Simulation summary

r2SCAN meta-GGA gives the (112) surface of Ni3Ru2Al6 (space group Immm) (no spin) a WF of 4.55 eV.
r2SCAN meta-GGA gives the (100) facet of AgCu2O4 (silver copper oxide) (space group P21/c, #14) a WF of 5.47 eV.
DFT-LDA gives the (010) facet of Mo-Ir-Pt compound MoIrPt7 (space group Fmm2, #42) a WF of 5.76 eV.
r2SCAN meta-GGA predicts that the (110) facet of Mg-Ag compound Mg5Ag9 (space group P4/mmm, #123) has a WF of 4.19 eV.
r2SCAN meta-GGA gives the (100) facet of Ru3Al2Si (ruthenium aluminum silicide) (space group Cmmm, #65) a WF of 4.76 eV.
r2SCAN meta-GGA gives the (010) facet of InIr2O6 (indium iridium oxide) (space group Cmmm, #65) a WF of 6.15 eV.
r2SCAN meta-GGA predicts that the (10-10) facet of Ho-Sc-Re-Os compound HoScRe3Os (space group P63mc, #186) has a WF of 3.33 eV.
r2SCAN meta-GGA gives the (01-12) facet of Mg-Pt-Cu compound Mg2PtCu3 (space group R-3m, #166) a WF of 4.05 eV.
r²SCAN+rVV10 gives the (010) facet of Pd-Cu-Au-Sn compound Pd3Cu2Au4Sn (space group Cmmm, #65) a WF of 5.00 eV.
r2SCAN meta-GGA gives the (20-1) facet of Co-Rh compound Co2Rh (space group C2/m, #12) a WF of 4.85 eV.
r²SCAN+rVV10 gives the (103) facet of Y3InS (yttrium indium sulfide) (space group Pnma, #62) a WF of 3.23 eV.
r2SCAN meta-GGA gives the (116) facet of Hf-Ni compound HfNi3 (space group I4/mmm, #139) (spin-restricted) a WF of 4.37 eV.
DFT (PBEsol) gives the (111) facet of C49-TiSi2 a WF of 4.32 eV. Measurements on TiSi2 (Fddd) find a work function of 4 eV (approximate mid-value of reported values).
r2SCAN meta-GGA predicts that the (011) facet of La-Ru compound La2Ru (space group Pnma, #62) has a WF of 2.46 eV.
r²SCAN+rVV10 gives the (0001) facet of Ti2SiTe2 (space group R-3m, #166) a WF of 5.12 eV.
r2SCAN meta-GGA predicts that the (010) surface of CaGe (space group Cmcm) has a WF of 1.99 eV.
r2SCAN meta-GGA gives the (001) facet of FeCoP2 (iron cobalt phosphide) (space group P21/m, #11) (spin-restricted) a WF of 5.31 eV.
r2SCAN meta-GGA gives the (211) facet of Pa-Al compound PaAl3 (space group Pm-3m, #221) a WF of 3.64 eV.
r²SCAN+rVV10 gives the (0001) surface of Ba3Pt2 (space group R-3) a WF of 2.24 eV.
r2SCAN meta-GGA gives the (110) facet of ordered HfGa0.5Al0.5 (space group I41md, #109) a WF of 4.65 eV.
r2SCAN meta-GGA gives the (112) facet of HfTaSi (hafnium tantalum silicide) (space group I4/mmm, #139) a WF of 4.39 eV.
r2SCAN meta-GGA predicts that the (111) facet of AcNiC2 (actinium nickel carbide) (space group P4/nmm, #129) (spin-restricted) has a WF of 2.26 eV.
r2SCAN meta-GGA predicts that the (110) facet of Ni-Be compound NiBe3 (space group Fm-3m, #225) (spin-restricted) has a WF of 5.17 eV.
r²SCAN+rVV10 gives the (133) facet of RbLa4InTe4 (rubidium lanthanum indium telluride) (space group C2/m, #12) a WF of 3.29 eV.